Simulation summary

Calculations on SnCo7 [Fm-3m, cubic] with r2SCAN+SOC yield a largest local magnetic moment (spin contribution) of 1.873 μ_B and a largest orbital moment magnitude on any atom of 0.074 μ_B.

With LDA, we obtain for Sn3Ag3Y3SrBa2 [Imm2, orthorhombic] ((100)-plane biaxial strain: +2%) a density of electronic states g(E) within roughly 0.4 eV on either side of the Fermi level of 0.588 states/eV per atom.

With SevenNet-0 (machine-learned potential), we obtain for Fe2NiPt [P4/mmm] a mean atomic volume of 12.7 Å³/atom.

Calculations on HfSnO4 [P-4m2] (at 6 GPa) with MS2 yield a hole effective mass (harmonic mean over directions) of 1.412 m0.

Calculations on Bi3Ba6O2 [I4/mmm, tetragonal] with PBEsol yield a density of electronic states g(E) within roughly 0.4 eV on either side of the Fermi level of 0.651 states/eV per atom, a G_VRH of 13.74 GPa, a Hill Young's modulus EH of 36.22 GPa, an elastic stiffness constant C11 of 47.23 GPa, an elastic stiffness constant C12 of 30.53 GPa and an elastic stiffness constant C13 of 21.57 GPa.

Calculations on TiNb2CrN4 [R3m] with HSE06 yield a density of electronic states g(E) within roughly 0.2 eV on either side of the Fermi level of 0.272 states/eV per atom, a spin polarization P close to the Fermi level of -0.37 % and a largest local magnetic moment (spin contribution) of 2.579 μ_B.

With HSE06, we obtain for InB3N3P [Amm2, orthorhombic] (at 2 gigapascals) a density of electronic states g(E) within roughly 0.2 eV on either side of the Fermi level of 0.224 states/eV per atom.

With r2SCAN, we obtain for ScAl2CNO [R-3m] a me* of 0.94 m0.

Calculations on NbLaCa2O6 [C2/m, monoclinic] with r2SCAN yield a hole effective mass (harmonic mean over directions) of 2.320 m0.

With r2SCAN+D3(BJ), we obtain for C6H11F6N2P [P21/c] (at 2 GPa) a lowest zone-center optical phonon frequency (negative if imaginary) of 41.91 cm^-1.

Calculations on Hf4Sb2AsP [P-3m1, trigonal] with r2SCAN+SOC yield a calculated VBM–CBM gap of 0.00 eV.

Calculations on Co2Ag2Cu3 [Cm] with PBEsol yield a mean atomic volume of 12.7 Å³/atom.

With r2SCAN, we obtain for Pd6BBi2 [Fm-3m] a mean atomic volume of 16.6 Å³/atom.

Calculations on RhRb3O4 [I4/mmm, tetragonal] (uniaxial strain ε = -3% along [100]) with HSE06 yield a largest local magnetic moment (spin contribution) of 0.920 μ_B.

With r2SCAN+rVV10, we obtain for C6H14F2N2O10Sn2 [P-1, triclinic] (at 2 gigapascals) (remark: doubtful) a hole effective mass (harmonic mean over directions) of 2.068 m0.

With r2SCAN, we obtain for Cu4PtCo3 [P2/m, monoclinic] ((001)-plane biaxial strain: +1.6%) a mean atomic volume of 12.0 Å³/atom.

Calculations on FeCo2Si [P42/mmc, tetragonal] with SevenNet-l3i5 (machine-learned potential) yield a Γ-point frequency of the computational cell's topmost phonon branch of 351.9 cm^-1 and an energy difference ΔE with respect to the Fm-3m ordered configuration of 96.89 meV atom⁻¹.

Calculations on monoclinic benzene (C6H6) ((001)-plane biaxial strain: -3%) with r2SCAN+D3(BJ) yield a me* of 1.50 m0.

With HSE06+D3(BJ), we obtain for C16H22N2O4S [P1, triclinic] (at 4 gigapascals) a calculated VBM–CBM gap of 1.86 eV.

With PBEsol, we obtain for Ta11Mo [Immm] (remark: without LO-TO splitting) a highest optical phonon frequency at Γ of 198 cm^-1.

With r2SCAN, we obtain for Co3CaSiGe3O12 [R-3, rhombohedral] a mean atomic volume of 9.3 Å³/atom.

Calculations on Co3Ti [R-3m, rhombohedral] (lattice parameters set to WCo3 values) with PBEsol yield a net spin moment of 0.66 μ_B/atom.

Calculations on NiCoFe5 [Cm, monoclinic] with optB88-vdW yield a net spin moment of 2.22 μ_B/atom.

Calculations on Nb2Co3NiSi4 [P-4m2] with LDA (remark: without LO-TO splitting) yield a highest optical phonon frequency at Γ of 564 cm^-1.